We ran r2SCAN shifted to the HSE06 gap on monoclinic TbTm3(PO4)4 (space group Cm, #8) and found that its refractive index in the long-wavelength limit is 1.73, its electronic part of the relative permittivity (ε_el) is 3.00, its optical constant n at 589 nm is 1.75, its zero-frequency electronic birefringence Δn(0) is 0.075, its Δn at 589 nm is 0.078 and its Abbe coefficient is 76.

We ran r2SCAN+rVV10 shifted to the HSE06 gap on monoclinic Cd[B(OH)4]2·2H2O (space group P2/c, #13) and found that its refractive index in the long-wavelength limit is 1.56, its electronic part of the relative permittivity (ε_el) is 2.43, its optical constant n at 589 nm is 1.57, its zero-frequency electronic birefringence Δn(0) is 0.008, its Δn at 589 nm is 0.008 and its Abbe coefficient is 81.

We ran r2SCAN+rVV10 shifted to the HSE06 gap on C18H8S6 (space group P21/c) and found that its refractive index in the long-wavelength limit is 2.34, its electronic part of the relative permittivity (ε_el) is 5.49, its optical constant n at 589 nm is 3.47, its zero-frequency electronic birefringence Δn(0) is 0.235, its Δn at 589 nm is 1.622 and its absorption threshold for vertical transitions at α = 1 μm⁻¹ is 2.22 eV.

When Y2(SeO3)3 (space group P-1) is calculated with r2SCAN shifted to the HSE06 gap, the refractive index in the long-wavelength limit is 1.83, the electronic part of the relative permittivity (ε_el) is 3.36, the optical constant n at 589 nm is 1.86, the zero-frequency electronic birefringence Δn(0) is 0.128, the Δn at 589 nm is 0.137 and the Abbe coefficient is 40.

We ran r2SCAN shifted to the HSE06 gap on monoclinic MnIn2AlS6 (space group C2/c, #15) and found that its refractive index in the long-wavelength limit is 2.76, its electronic part of the relative permittivity (ε_el) is 7.61, its optical constant n at 589 nm is 3.03, its zero-frequency electronic birefringence Δn(0) is 0.261, its Δn at 589 nm is 0.518 and its absorption threshold for vertical transitions at α = 1 μm⁻¹ is 1.36 eV.

We ran r2SCAN+U shifted to the HSE06 gap on triclinic CaCoP2O7 (space group P-1, #2) and found that its refractive index in the long-wavelength limit is 1.69, its electronic part of the relative permittivity (ε_el) is 2.85, its optical constant n at 589 nm is 1.70, its zero-frequency electronic birefringence Δn(0) is 0.021, its Δn at 589 nm is 0.023 and its Abbe coefficient is 68.

When tetragonal Cs2TiBr2F4 (space group I4/mmm, #139) is calculated with r2SCAN+rVV10 shifted to the HSE06 gap, the refractive index in the long-wavelength limit is 1.73, the electronic part of the relative permittivity (ε_el) is 2.98, the optical constant n at 589 nm is 1.77, the zero-frequency electronic birefringence Δn(0) is 0.176, the Δn at 589 nm is 0.221 and the Abbe coefficient is 24.

When V3O4F2 (space group Pc) is calculated with r2SCAN+U shifted to the HSE06 gap, the refractive index in the long-wavelength limit is 2.48, the electronic part of the relative permittivity (ε_el) is 6.17, the optical constant n at 589 nm is 3.32, the zero-frequency electronic birefringence Δn(0) is 0.277, the Δn at 589 nm is 1.481 and the absorption threshold for vertical transitions at α = 1 μm⁻¹ is 1.86 eV.